- O dangling bond (backed by two Al) near the interface of amorphous Al₂O₃ on monolayer WSe₂, 1.3 Å into the amorphous Al2O3 from interface 1, total charge 0, reaction: O-H + H′2 → O-H′ + HH′: HSE06+D3(BJ) (remark: one path at one site in one model; not checked against measurements) ΔE_IS relative to a lone neutral passivated DB and H₂ gas 0.33 eV, relative energy of the transition structure (zero: neutral passivated defect alone + gaseous H₂) 1.15 eV, final-state energy relative to the isolated neutral passivated site and gas-phase H₂ 0.33 eV
- Si-O• centre near the interface of SiO₂ on Si(001), model 3, 5.3 Å into the amorphous SiO2 from interface 1, total charge 0, reaction: O-H + H′2 → O-H′ + HH′: HSE06 (remark: one path at one site in one model; this method missed its lab check) ΔE_IS relative to a lone neutral passivated DB and H₂ gas 0.16 eV, relative energy of the transition structure (zero: neutral passivated defect alone + gaseous H₂) 2.97 eV
- N(Al)2(Ga) dangling-bond defect near the interfaces of SiO₂ with the polar faces of Al₀.₂₅Ga₀.₇₅N, 0.8 Å into the Al0.25Ga0.75N from interface 2, the N face, (000-1), of Al0.25Ga0.75N against SiO2, total charge 0, reaction: N-H + H′2 → N-H′ + HH′: r²SCAN+rVV10 (remark: one path at one site in one model; not checked against measurements) ΔE_IS relative to a lone neutral passivated DB and H₂ gas 0.47 eV, relative energy of the transition structure (zero: neutral passivated defect alone + gaseous H₂) 1.98 eV, final-state energy relative to the isolated neutral passivated site and gas-phase H₂ 0.47 eV
- Si dangling bond with one back bond each to Ge, O and Si near the SiO₂/Si₀.₅Ge₀.₅(001) interface (Si₀.₅Ge₀.₅ strained to Si), 0.7 Å into the Si0.5Ge0.5 from interface 2, total charge 0, reaction: Si-H + H′2 → Si-H′ + HH′: RPBE (remark: one path at one site in one model; the reactants have a lower arrangement; the same calculation in HSE06 missed its lab check) ΔE_IS relative to a lone neutral passivated DB and H₂ gas 1.02 eV